Compound; Space group; System; Functional; Remark; Result
LaCu2GeSi; I4mm; neutral Cu-on-Si antisite, 25-atom cell, from the pure elements; r2SCAN meta-GGA; -; ΔE_f 1.4 eV
intermetallic SrMg₂Bi₂; C2/m, No. 12; (100) surface plane, film thickness 9.8 Å; DFT (PBEsol); -; surface formation energy 0.7 J/m2
HfVAu4; P4/mmm; (110) surface, 7.4 Å film; r2SCAN meta-GGA; doubtful; surface formation energy 1.2 J/m2
La3Co2Ge4; C2/m; As substituting for Ge (3-fold site), 1 in 12; PET-OMat-S (machine-learned potential); -; energy of substitution -0.6 eV
zirconium monosulfide (ZrS); I4₁md, No. 109; Hf on the Zr site, 1 in every 18 substituted; r2SCAN meta-GGA; -; "a 3.442 Å; unit-cell parameter c 12.05 Å; mean distance between the dopant and its 6 nearest neighbours 2.620 Å; ΔV/V (per-atom volumes) -0.240 %"
Hf₂S₃Se; Pm, No. 6; freestanding sheet, thickness 1 layer; rVV10; -; harmonic mean of the directional hole effective masses 0.236 mₑ
GaSiTe4; I-4; Zn substituting for Ga, 1 in 8; DFT (PBEsol); -; DOS within ~0.4 eV of E_F 0.528 states/eV per atom
SiSn; Fmmm, No. 69; -; r2SCAN meta-GGA; -; DOS within ~0.2 eV of E_F 0.052 states/eV per atom
manganese dioxide (MnO₂); Pnnm, No. 58; neutral interstitial F, pure-element reservoirs, 24-atom supercell; r2SCAN meta-GGA; doubtful: it includes the strain energy of another functional's geometry; ΔE_f 3.3 eV
AlGaIn₂PAs₃; Fmm2, No. 42; -; HSE06 hybrid DFT; doubtful: it includes the strain energy of another functional's geometry; ΔH_mix relative to In₃AlPAs₃ (Pmm2) and Ga₃AlPAs₃ (Pmm2) 7.514 meV per atom
intermetallic Rb₂KAu₃Bi₂; R3̄m, No. 166; Te on the Bi site, 1 in every 8 substituted; AM05; doubtful; "total magnetic moment per cell 0.000 Bohr magnetons; largest atomic spin magnetic moment 0.000 Bohr magnetons"
SnPtO4; P2/m; -; DD-RSH-CAM; -; "computed largest energy gap near the Fermi level 2.573 eV; computed occupied-unoccupied gap 2.573 eV"
intermetallic TiVRhGa; F4̄3m, No. 216; (110) surface plane, film thickness 10.8 Å; DFT-LDA; -; vacuum work function 4.7 eV
strontium dialuminate (SrAl₄O₇); C2/c, No. 15; K on the Sr site, 1 in every 4 substituted; r2SCAN meta-GGA; -; "a 13.07 Å; lattice constant b 9.142 Å; unit-cell parameter c 5.526 Å; mean distance between the dopant and its 7 nearest neighbours 2.765 Å; ΔV/V (per-atom volumes) 1.303 %"
MnLiTlRbH₆; P3m1, No. 156; -; DFT-LDA; -; "DOS within ~0.4 eV of E_F 0.320 states/eV per atom; DOS spin polarization near E_F -97.30 %; largest atomic spin magnetic moment 2.039 Bohr magnetons"
intermetallic Mo₃W; Fm3̄m, No. 225; -; WC; doubtful: it includes the strain energy of another functional's geometry; alloy formation energy referenced to the Im3̄m phases of molybdenum and tungsten -4.292 meV per atom
cesium rubidium cadmium antimonide (CsRbCd₂Sb₂); P4mm, No. 99; -; r2SCAN meta-GGA; -; "c33 25.07 GPa; c44 6.19 GPa; Hill-averaged Poisson ratio 0.279; longitudinal wave velocity of the polycrystalline aggregate 2.497 km/s; isotropic aggregate V_S 1.383 km/s; Debye temperature from elastic constants 138.8 K"
lithium thallium zinc selenide (LiTlZnSe₂); P3m1, No. 156; S on the Se site (next to 1 Li and 3 Zn), 1 in every 12 substituted; HSE06 hybrid DFT; -; "computed largest energy gap near the Fermi level 1.448 eV; computed occupied-unoccupied gap 1.448 eV"
PdAu2; R-3m; (10-11) surface, 3.7 Å film; r2SCAN meta-GGA; -; vacuum work function 5.1 eV
beryllium copper bromide (BeCu₂Br₄); I4̄2m, No. 121; (100) surface plane, film thickness 5.6 Å; SCAN+rVV10; -; computed E_g 2.7 eV
SnSrS₂F; P4/nmm, No. 129; (100) surface plane, film thickness 7.8 Å; r2SCAN meta-GGA; -; ionization potential 5.3 eV
lanthanum platinum antimonide (LaPt₃Sb); I4mm, No. 107; neutral native Sb interstitial, pure-element reservoirs, 25-atom supercell; HSE06 hybrid DFT; doubtful: it includes the strain energy of another functional's geometry; ΔE_f 0.8 eV
Sc2AgAuSn2S8; Imm2; -; DFT (PBEsol); -; bulk modulus B 78 GPa
BaSr2Ca3; P4/mmm; neutral Ba vacancy, 24-atom cell; r2SCAN meta-GGA; -; "average outward breathing displacement of the defect's nearest neighbours -0.178 Å; maximum atomic displacement in the host lattice 0.379 Å"